| compound | space group | theory | result |
|---|---|---|---|
| RbYZnO3 | R3m | HSE06 | average volume per atom 15.3 Å3/atom |
| Ca2ZnBi2 | Pmmn | r²SCAN | formation energy from the elements -0.78 eV per atom |